Computed values

Within HSE06 on r²SCAN geometries, a Ga atom (bonded to 4 O; 3.44 Å from the defect) at interstitial H (charge -1; as H on metal; nearest metals In at 1.8 Å, In at 2.1 Å, Zn at 2.2 Å, Zn at 2.4 Å and Zn at 3.2 Å) in amorphous oxide with a metal composition of In:Ga:Zn = 1:1:4 (remark: such values missed their lab check; a learned potential made the glass; usually not the lowest form at this charge) is found to have a quadrupole coupling C_Q of ⁷¹Ga of -14.3 MHz.
Si substituting for Al at the coincidence interface of IrAl(110) with O-terminated α-quartz SiO2(0001) (one solute atom per 1.27 nm², matched at 10:6 surface cells, rotated by 0°, SiO2 strained by 1.4% and -0.6%) was studied in r2SCAN meta-GGA (remark: this method missed its lab check; an idealized interface, with no sites tried inside the SiO2; the partner has distorted; the host has moments that may be an artifact; the conductor would break within itself first; the fracture surfaces are metastable; the bare oxygen-rich face may have a lower form), where its Rice-Wang change in the work of separation per solute atom (negative if embrittling) (solute on the IrAl fracture surface) equals -0.48 eV and its change in the work of separation per area (solute on the IrAl fracture surface) equals -0.06 J/m².
Within HSE06 on r²SCAN geometries, a Zn atom (bonded to 4 O; to 5 O without the defect; 2.84 Å from the defect) at interstitial H (charge -1; as H on metal; nearest metals Zn at 1.7 Å, In at 1.9 Å, Zn at 2.8 Å, Zn at 3.0 Å and Zn at 3.4 Å) in amorphous indium zinc oxide with an atomic In:Zn ratio of 2:1 (remark: such values missed their lab check; a learned potential made the glass; usually not the lowest form at this charge; includes a lasting rearrangement of the glass; the sign means little, as η is near 1) is found to have a quadrupole coupling C_Q of ⁶⁷Zn of 25.1 MHz.
An O atom (bonded to 4 In; 3.91 Å from the defect) at interstitial H (charge +1; as a hydroxyl; nearest metals In at 2.5 Å, In at 2.6 Å, In at 2.7 Å, In at 2.8 Å and Zn at 2.9 Å) in amorphous indium zinc oxide with an atomic In:Zn ratio of 5:1 was studied in LAK on r²SCAN geometries (remark: such values missed their lab check; a learned potential made the glass), where its quadrupole coupling C_Q of ¹⁷O equals 2.00 MHz.
Within HSE06 hybrid DFT, Ir_Zr in monoclinic zirconia (charge +1, spin 1, about C1 symmetry, nucleus: Zr with 7 O at 2.02 to 2.37 Å, 3.43 Å from the atom with the most spin) (remark: the ground state is unsure) is found to have a net spin on the atom (in its Voronoi cell) of 0.003 electrons, a net s spin on the atom (in its PAW sphere) of 0.001 electrons, a net p spin on the atom (in its PAW sphere) of 0.001 electrons and a net d spin on the atom (in its PAW sphere) of 0.001 electrons.
An O atom (bonded to 3 Ga; 2.96 Å from the defect) at interstitial H (charge +1; as a hydroxyl; nearest metals Ga at 2.3 Å, In at 2.5 Å, In at 2.5 Å, Ga at 2.6 Å and Ga at 2.8 Å) in amorphous oxide with a metal composition of In:Ga:Zn = 1:4:1 was studied in HSE06 on r²SCAN geometries (remark: such values missed their lab check; a learned potential made the glass), where its quadrupole coupling C_Q of ¹⁷O equals 6.09 MHz.
Within r²SCAN+rVV10, the etch step (*N)2(*NH)Si(CF3) + HF(g) + H2O(g) → (*N)2SiF(CF3) + *NH2 + H2O(g) (HF breaking the Si-N back bond (to *NH), with H2O as the proton's relay) on (0001) face of beta-Si3N4 carrying 6.0 NH2 and 6.0 NH groups per square nanometer (lateral cell size: 1.50 nm²) is found to have a highest occupied level of the slab (before the step, relative to vacuum) of -4.63 eV and a lowest unoccupied level of the slab (before the step, relative to vacuum) of -0.63 eV.
Within HSE06 on r²SCAN geometries, a Zn atom (bonded to 4 O; 3.46 Å from the defect) at an O vacancy (charge +2; the missing O was bonded to 1 Ga and 3 Zn; nearest metals Zn at 2.3 Å, Zn at 2.4 Å, Zn at 2.5 Å, Ga at 3.1 Å and Zn at 3.4 Å) in amorphous gallium zinc oxide with an atomic Ga:Zn ratio of 1:5 (remark: such values missed their lab check; a learned potential made the glass; includes a lasting rearrangement of the glass) is found to have a quadrupole coupling C_Q of ⁶⁷Zn of 33.7 MHz.
Within DFT (PBEsol), the band of the antisymmetric Al-N stretch of NH bonded to three Al (one mode per cell) at the reacting site after the step N-H* + Hf(NEtMe)4 → N-Hf(NEtMe)3* + HNEtMe on AlN(10-10) surface with each top-layer Al capped by one NH2 and each top-layer N by one H (slab model with a cell area of 0.9 nm²) (remark: not checked against measurements; the product may have lower forms) is found to have an infrared intensity (per cell, field normal to the surface) of 2.5 km/mol.
Within G0W0@ωB97X-D3(BJ)//ωB97X-D3(BJ), gaseous MnCp(CO)2(NCMe) (name: (acetonitrile)dicarbonyl(cyclopentadienyl)manganese) (remark: not checked against measurements) is found to have a binding energy of occupied level 13 (counted from the highest, with levels of like energy grouped) of 14.6 eV, a binding energy of occupied level 14 (counted from the highest, with levels of like energy grouped) of 15.7 eV, a binding energy of occupied level 15 (counted from the highest, with levels of like energy grouped) of 16.5 eV, a binding energy of occupied level 16 (counted from the highest, with levels of like energy grouped) of 17.3 eV, a binding energy of occupied level 17 (counted from the highest, with levels of like energy grouped) of 17.4 eV and a binding energy of occupied level 18 (counted from the highest, with levels of like energy grouped) of 17.7 eV.
C on Si's site near the interface of SiO2 on the polar faces of 4H-SiC (3.8 Å into the 4H-SiC from interface 2, the C face, (000-1), of 4H-SiC against SiO2) was studied in r2SCAN meta-GGA (remark: one site in one model; shallow levels aren't counted), where its stable charge across the gap of 4H-SiC equals 0.00 e.
Within r²SCAN on r²SCAN+rVV10 geometries, a surface Pt atom (bonded to 9 Pt, and to Cl of the adsorbate; level with the adsorbate-free surface's top heavy atom; one of 6 alike) beside the adsorbed product of the step WCl4* → WCl3* + Cl* (earlier: WCl5 dissociates at its bond to Cl) on bare Pt(111) (coverage 0.94 per nm²) (remark: the program warned about the relaxation's electronic state; the product may have lower forms) is found to have a Bader charge of Pt (ground state) of 0.06 e, a Bader charge of Pt (with the core hole, counting its charge) of 0.10 e and a range of the initial-state Pt 4f7/2 shifts over the like atoms (highest less lowest) of 0.06 eV.
Within DFT-LDA, polar Pca2₁ Hf0.5Zr0.5O2 containing Ba on 6.25% of cation sites together with compensating O-site vacancies on 3.12% of O sites (biaxially strained (+2%) (111) film, single Hf15Zr15Ba2O62 SQS, coherent polarization reversal, O-crossing path through Pbcm (cation planes traversed)) (remark: the same calculation in r2SCAN+rVV10 missed its lab check; the polar phase is strongly distorted; real films switch at far lower fields) is found to have an intrinsic coercive field from the path's steepest slope (forward) of 15.0 MV/cm and an intrinsic coercive field from the path's steepest slope (backward) of 16.4 MV/cm.
Within DD-PBE0 on HSE06 geometries, Na_Mg–N_O in magnesium oxide (charge +3, spin 1/2, about C1 symmetry, nucleus: O with 5 Mg at 2.02 to 2.14 Å and 1 Na at 2.27 Å, 2.47 Å from the atom with the most spin) is found to have an isotropic ¹⁷O hyperfine coupling a of -14.1 MHz, an axial ¹⁷O hyperfine coupling b (A∥ = a + 2b) of -10.5 MHz, a quadrupole coupling eQVzz/h of ¹⁷O of 1.24 MHz and a net spin on the atom (in its Voronoi cell) of 0.059 electrons.
An ordered monolayer of the sulfonic acid C8H18O3S (R-SO3H → RSO3* + ½ H2, R = octyl) on bare Ta(110) was studied in BEEF-vdW on rev-vdW-DF2 geometries (remark: not checked against measurements; a small difference, which magnifies errors), where its reaction energy per added molecule (on going from 3.72 to 4.35 per nm², negative if favourable) equals -2.7 eV and its reaction energy per added molecule (on going from 4.35 to 5.21 per nm², negative if favourable) equals -1.0 eV.
The etch step (*O)SiF(CH3)2 + HF(g) + NH3(g) → *OH + NH3(g) + SiF2(CH3)2(g) (HF breaking the last Si-O back bond, with NH3 as the proton's relay) on OH-terminated SiO2(101) (α-cristobalite, single silanols, 4.9 OH nm⁻²) (lateral cell size: 1.63 nm²) was studied in HSE06-D3(BJ)//r²SCAN+rVV10 with a CCSD(T) cluster correction (remark: not checked against measurements), where its reaction energy (from the separated reactants to the separated products) equals 0.06 eV, its reaction energy (from the separated reactants to the adsorbed products, before desorption) equals -1.02 eV and its desorption energy of both gaseous products equals 1.08 eV.
Within harmonic transition-state theory on optB88-vdW//rev-vdW-DF2, the reaction AlH(acac)* → Al(acac)* + H* on Al-terminated NiAl(100) (acac: acetylacetonate) (remark: the same calculation in rev-vdW-DF2 missed its lab check on barriers) is found to have a log10 of the forward rate constant in s⁻¹ (200 °C) of 7.6, a log10 of the forward rate constant in s⁻¹ (300 °C) of 8.6, a log10 of the forward rate constant in s⁻¹ (400 °C) of 9.4 and a log10 of the backward rate constant in s⁻¹ (300 °C, per site at unit coverages) of 10.5.
Within r2SCAN meta-GGA, Ni substituting for Ti at the coincidence interface of C54 TiSi2(001) with Si-terminated 3C-SiC(111) (one solute atom per 0.59 nm², matched at 3:7 surface cells, rotated by 10.7°, SiC strained by 1.6% and 1%, with a the shortest axis and c the longest) (remark: this method missed its lab check; an idealized interface, with no sites tried inside the SiC) is found to have a Rice-Wang change in the work of separation per solute atom (negative if embrittling) (solute on the TiSi2 fracture surface) of -0.46 eV and a change in the work of separation per area (solute on the TiSi2 fracture surface) of -0.12 J/m².
Within r2SCAN meta-GGA, an O atom (bonded to 1 Ga and 2 Zn; 3.42 Å from the defect) at an O vacancy (charge +2; the missing O was bonded to 1 Ga and 3 Zn; nearest metals Ga at 2.2 Å, Zn at 2.7 Å, Zn at 2.8 Å, Zn at 2.8 Å and Zn at 3.1 Å) in amorphous gallium zinc oxide with an atomic Ga:Zn ratio of 1:1 (remark: not checked against measurements; a learned potential made the glass; includes a lasting rearrangement of the glass; without the cell's charged background, about 0.2 eV higher per unit of positive charge; with the core hole its sign may differ) is found to have an initial-state O 1s binding-energy shift (relative to its element's mean in the defect-free film) of -0.32 eV and an initial-state O 1s binding-energy shift (relative to the same atom without the defect) of 0.30 eV.
a wurtzite Al0.67Sc0.33N(0001) film sandwiched between two Mo(110) electrodes under short-circuit boundary conditions (8 cation planes thick, ordered alloy with zigzag chains of the rarer cation, bcc Mo strained to fit the film, abrupt single-domain model, with W in place of the metal of the electrode's first plane at its top interface) was studied in r²SCAN+rVV10 (remark: not checked against measurements; such voltages were far off in lab checks, mostly with the wrong sign), where its built-in voltage (top electron barrier minus bottom, at zero displacement field) equals 0.00 V.
a freestanding (101)-oriented Hf0.5Zr0.5O2 thin film 6 cation layers thick, cut from the ferroelectric orthorhombic Pca2_1 phase (c-axis polarization, plane-by-plane Hf/Zr alternation, 1×2 surface supercell, 1 extra O²⁻ on the positive surface and as many missing from the negative surface per 74 Å²) was studied in LDA on r²SCAN+rVV10 geometries (remark: not checked against measurements; the bare film is only metastable), where its energy change from the bare film (per pair of charges put on the faces, negative if favorable) equals -1.625 eV.
heavily doped β-Ga2O3 (C2/m) in which B occupies 1.67% of the Ga positions (N_B = 6.3×10²⁰ cm⁻³) (periodic neutral impurity centers of C_1h symmetry, 4 O in the first coordination shell, pristine r2SCAN lattice vectors, non-SOC calculation) was studied in TASK on r²SCAN geometries (remark: not checked against measurements; another form is close in energy, and other methods may prefer it), where its shift on doping of the lowest level into which the valence band edge splits equals -0.093 eV, its spectral weight of the lowest level into which the valence band edge splits equals 15 %, its shift on doping of the second-lowest level into which the valence band edge splits equals 0.018 eV and its spectral weight of the second-lowest level into which the valence band edge splits equals 76 %.
Within r2SCAN meta-GGA, La_Hf–C_O in m-hafnium oxide (minimum-energy configuration at every charge state) (remark: the supercell may bias an open shell's anisotropy; not checked against measurements) is found to have a lowest principal value of the elastic dipole (positive if it expands the crystal) (charge 0) of 16.2 eV, a middle principal value of the elastic dipole (positive if it expands the crystal) (charge 0) of 23.5 eV and a highest principal value of the elastic dipole (positive if it expands the crystal) (charge 0) of 32.0 eV.
Within r2SCAN meta-GGA, a Zn atom (bonded to 4 O; 3.97 Å from the defect) at interstitial H (charge -1; as H on metal; nearest metals Zn at 1.6 Å, Zn at 1.7 Å, Zn at 2.7 Å, In at 2.9 Å and Zn at 3.2 Å) in amorphous indium zinc oxide with an atomic In:Zn ratio of 1:3 (remark: not checked against measurements; a learned potential made the glass; usually not the lowest form at this charge; includes a lasting rearrangement of the glass; without the cell's charged background, about 0.2 eV higher per unit of positive charge; with the core hole its sign may differ) is found to have an initial-state Zn 1s binding-energy shift (relative to its element's mean in the defect-free film) of -0.21 eV and an initial-state Zn 1s binding-energy shift (relative to the same atom without the defect) of -0.03 eV.